When an O vacancy with one H inside, in amorphous InGaO (cation ratio In:Ga = 1:1) (charge +1, with H bonded to Ga at 1.67 Å, Ga at 1.89 Å, and 2.52 Å from the nearest O) is calculated with r²SCAN (remark: a learned potential made the glass; this method's wavenumbers just missed their lab check), the maximum harmonic vibrational wavenumber of H is 1542 cm⁻¹ and the Bader charge of H is -0.48 e.

When pyrrole adsorbed on bare β-Mo2N(001) (coverage 0.69 per nm², intact) is calculated with vdW-DF2 (remark: the same calculation in r2SCAN+rVV10 missed its lab check; the surface is metastable, as it has a lower form), the adsorbate binding energy E<sub>b</sub> (more negative = stronger binding) is -0.95 eV.

When the reaction HfCl4 → HfCl3* + Cl* (dissociative adsorption) on adsorbate-free InP(110) (1.47 nm² cell) is calculated with r²SCAN+rVV10, the Hf-P bond length of the newly formed bond in the product is 2.48 Å and the Cl-In bond length of the newly formed bond in the product is 2.38 Å.

When gaseous ZrO (name: zirconium monoxide) is calculated with ωB97M-V//ωB97X-D3(BJ) (remark: a ground state's spin is unsure; spin-contaminated; not a one-electron transition, so may not be a spectrum's first strong band), the proportion of Zr 5s character in the vertically ionised molecular orbital is 73 %, the proportion of Zr 4d character in the vertically ionised molecular orbital is 21 %, the ionized-orbital character not attributable to occupied free-atom shells (vertical ionization) is 5 % and the rms radius of the hole orbital for vertical ionization is 1.9 Å.

When the (Pt<sub>Si</sub>–Na<sub>i</sub>) defect complex in diamond cubic Si (Fd-3m, No. 227) (net spin 0 μB at charge +1 and 1 μB at charge 0) is calculated with DD-r²SCAN (remark: the spin is unsure), the ΔQ (+1/0) is 2.14 amu^½ Å and the largest atom displacement on changing charge state, +1/0 is 0.14 Å.

We ran PBEsol on r²SCAN+rVV10 geometries on an isolated MgO(110) slab of 10 cation planes built from the B1 (Fm-3m) phase (bare) (remark: not checked against measurements) and found that its specific surface energy (mean of both faces) is 2.37 J m⁻², its energy relative to the bulk rock salt (Fm-3m) phase is 365.9 meV per cation and its unsigned vacuum potential jump ΔV<sub>vac</sub> between opposite faces is 0.00 eV.

We ran PBEsol on rescaled r²SCAN geometries on one Cl atom captured by the Si monovacancy in NiSi (Pnma, No. 62) (Cl next to 6 Ni) (remark: not checked against measurements; the small cell strains the interstitial, raising its energy) and found that its vacancy trapping energy of interstitial chlorine neglecting zero-point energy (positive when trapping is favorable) is 4.09 eV and its Cl–vacancy binding energy (relative to interstitial Cl, positive for attraction, with r2SCAN ZPE correction) is 4.08 eV.

We ran HSE06 on r²SCAN+rVV10 geometries on an (110)-oriented 180° domain boundary in polar orthorhombic Hf<sub>0.75</sub>Zr<sub>0.25</sub>O<sub>2</sub>, space group Pca2_1 (with the tetragonal pattern kept and the polar layers shifted by half a cell, cations ordered with one Zr in each 12-atom cell) (remark: not checked against measurements) and found that its calculated bandgap energy (of a single domain, on the supercell's k-mesh) is 5.83 eV, its calculated bandgap energy (with the walls, on the supercell's k-mesh) is 5.72 eV, its ΔE<sub>VBM</sub> relative to a single domain is 0.10 eV and its change in conduction band minimum from the single-domain value is -0.01 eV.

We ran ωB97M-V/SMD//B3LYP-D4 on Ga-N bond breaking by HCl(aq) in GaN modeled as a Ga(OH)<sub>2</sub>(H<sub>2</sub>O)-NHGa(OH)<sub>2</sub>(H<sub>2</sub>O) cluster (3 further explicit waters, etchant at 1 mol/L, its parts already together, a path on which the metal first binds the new group) (remark: this method missed its lab check; includes the metal's uptake of water; the metal may hold too few waters; forms with a further bridge, which can be much lower, were left out) and found that its E<sub>el</sub>(reactant complex) − E<sub>el</sub>(separated reactants) is -92.9 kJ mol⁻¹, its reaction intermediate electronic energy (bond not yet cleaved, incoming non-water group coordinated to the metal, zero at infinitely separated reactants) is -119.1 kJ mol⁻¹, its electronic energy of TS2 (Ga-N bond cleavage) relative to the separated reactants is -59.4 kJ mol⁻¹ and its E<sub>elec</sub>(PC) rel. to isolated reactants is -131.3 kJ mol⁻¹.

When a surface Si atom (bonded to 3 Co, and to S of the adsorbate; 0.2 Å above the adsorbate-free surface's top heavy atom) beside adsorbed atomic S on bare CoSi2(111), ending in a Si-Co-Si trilayer (coverage 0.91 per nm²) is calculated with PBEsol ΔSCF on r²SCAN+rVV10 geometries (remark: its lab check passed, but had no case like this; a bond of the surface opens), the binding energy of the Si 2p3/2 photoemission line (zero at the Fermi level, calibrated using one measured line) is 99.48 eV and the binding energy offset of the silicon 2p3/2 photoemission peak from the substrate's own peak is -0.10 eV.

We ran scalar-relativistic r²SCAN on a free pair of neutral chlorine and arsenic atoms (lowest electronic state found, relative to the separate atoms) (remark: not checked against measurements) and found that its E<sub>int</sub> at R = 1.8 Å is -1.638 eV and its E<sub>int</sub> at R = 2 Å is -3.110 eV.

When the gas-phase formation of Rh(NH<sub>2</sub>NH)(CO)<sub>2</sub> and CH<sub>3</sub>CHCH<sub>2</sub> from Rh(CH<sub>2</sub>CHCH<sub>2</sub>)(CO)<sub>2</sub> and N<sub>2</sub>H<sub>4</sub> by protonolysis is calculated with transition-state theory with Eckart tunneling on CCSD(T)//ωB97X-D3(BJ) (remark: the same calculation in ωB97M-V missed its lab check on rates; its basis overbinds saddles with such heavy atoms, so the barrier is probably too low), the log₁₀ of the second-order rate constant (cm³ molecule⁻¹ s⁻¹) in the infinite-pressure limit at 100 °C is -25.0, the log₁₀ of the second-order rate constant (cm³ molecule⁻¹ s⁻¹) in the infinite-pressure limit at 200 °C is -22.8, the log₁₀ of the second-order rate constant (cm³ molecule⁻¹ s⁻¹) in the infinite-pressure limit at 300 °C is -21.4 and the log₁₀ of the second-order rate constant (cm³ molecule⁻¹ s⁻¹) in the infinite-pressure limit at 400 °C is -20.3.

We ran scalar-relativistic PBE0 on a free pair of neutral cobalt and selenium atoms (lowest electronic state found, relative to the separate atoms) (remark: not checked against measurements) and found that its E<sub>int</sub> at R = 2 Å is -2.882 eV.

We ran optB88-vdW//rev-vdW-DF2 on an ethylbenzene adlayer on Mo(110) (1.75 nm² cell, PhEt: ethylbenzene) (remark: not checked against measurements) and found that its average binding energy per adsorbate at 0.6 per nm², with negative meaning bound is -2.56 eV, its average binding energy per adsorbate at 1.1 per nm², with negative meaning bound is -2.53 eV, its average binding energy per adsorbate at 1.7 per nm², with negative meaning bound is -2.48 eV and its average binding energy per adsorbate at 2.3 per nm², with negative meaning bound is -2.36 eV.

When rutile TiO2 with 2 In for Ti and 2 F for O in 8 formula units (lowest arrangement found, stress-free, space group Amm2, the ideal rutile cell's axes a ≤ b) is calculated with PBEsol (remark: the same calculation in PBEsol on the r2SCAN+rVV10 structure missed its lab check), the ε<sub>∞</sub> along a is 5.83, the optical dielectric constant along the b axis is 5.83 and the high-frequency dielectric constant along c is 6.22.

We ran r²SCAN on a Zn atom (neighbours O at 1.87, 1.89 and 2.02 Å; H at 1.90 Å; nearest metal Zn at 2.74 Å; 1.9 Å from the defect) at interstitial H (charge 0; as H on metal; nearest metals Zn at 1.8 Å, Zn at 1.9 Å, Zn at 2.2 Å, Zn at 2.6 Å and Zn at 2.8 Å) in amorphous Ga-Zn oxide (Ga:Zn = 1:1) (remark: a learned potential made the glass; the structure isn't a minimum in HSE06; this form is never the stable one in HSE06) and found that its l = 0 component of the spin population in the atom's PAW augmentation sphere is -0.009 electrons, its p component of the local spin magnetization in the PAW sphere is 0.007 electrons and its d-projected spin population within the atomic PAW sphere is 0.043 electrons.

When an N dangling bond (backed by three Ga) near the interface of Si3N4 on the polar faces of GaN (0.9 Å into the GaN from interface 2, the N face, (000-1), of GaN against Si3N4, total charge +1, reaction: N-H + H on an anion → bare N + H2) is calculated with HISS (remark: one path at one site in one model; an end point may not be fully relaxed; the path dips below its start; not checked against measurements), the energy of the reaction's starting state measured from an isolated uncharged dangling bond, H<sub>2</sub> in vacuum and a hole at the GaN valence-band top is -4.75 eV.

When the second transition state in the aqueous oxidation of the Si-Si bond of Si(SiH3)F2-SiH3 (a cluster model of silicon) by H2O2 with H3O⁺ (3 further explicit waters, etchant at 1 mol/L, its parts already together, multistep oxidation; at this point: Si-O forms, Si-Si breaks, O-O breaks and H transfer) is calculated with ωB97M-V/SMD//B3LYP-D4, the Wiberg bond order between the central Si and the leaving Si is 0.73, the IAO partial charge of the central Si is 1.28 e and the leaving Si atom charge (IAO) is 0.27 e.

When interstitial N at the intrinsic stacking fault on (111) in Rh (Fm-3m) is calculated with PBEsol on r²SCAN geometries (remark: not checked against measurements), the segregation energy for the most stable site in the planar fault, with negative values meaning binding is 0.132 eV and the minimum segregation energy among sites near the fault, negative if attractive is 0.002 eV.

We ran r²SCAN+rVV10 on scandium-doped ZrO<sub>2</sub> in the polar Pca2_1 phase, Sc on 6.25% of cation sites with compensating V_O on 1.56% of O sites ((001) film at +1% biaxial strain, one quasi-random Zr30Sc2O63 cell, uniform polarization reversal with oxygen crossing the cation planes, through Pbcm) and found that its transition-state cell volume normalized per cation site is 33.48 Å^3 and its calculated bandgap energy (at the transition state) is 3.60 eV.

When the gas-phase dissociative electron attachment e⁻ + n-C3F7OCH3 → CH3OCF2CFCF3 + F⁻ (parent molecule: heptafluoropropyl methyl ether) is calculated with r²SCAN-D4//ωB97X-D3(BJ) (remark: not checked against measurements), the 0 K thermochemical threshold energy is 1.55 eV.

We ran HSE06 on Zn on Li's site in ferroelectric LiTaO3 (R3c) (with the pure elements as reservoirs) (remark: not checked against measurements) and found that its formation energy ΔE<sub>f</sub> with the Fermi level at the center of the bandgap is 1.07 eV, its thermodynamically stable charge state at E<sub>F</sub> = E<sub>VBM</sub> + E<sub>g</sub>/2 is 1 e, its ΔE<sub>f</sub>(q = +1) with the Fermi energy at the VBM is -1.67 eV and its ΔE<sub>f</sub>(q = 0) with the Fermi energy at the VBM is 3.58 eV.

We ran HSE06 on r²SCAN geometries on an O atom (bonded to 3 Ga at 1.83 to 1.93 Å) in amorphous In-Ga oxide (In:Ga = 1:5) (defect-free, quenched sample 2) (remark: such values missed their lab check; a learned potential made the glass) and found that its ¹⁷O QCC (C_Q) is 5.31 MHz.

We ran RPBE//rev-vdW-DF2 on the reaction of adsorbed Ti(NH<sub>2</sub>)F<sub>4</sub> to give adsorbed Ti(HF)(NH)F<sub>3</sub> on a slab of TiN(100) terminated by N/Ti (remark: no saddle, and the path may rise further) and found that its activation energy along the proposed path, from the adsorbed reactant is 1.67 eV.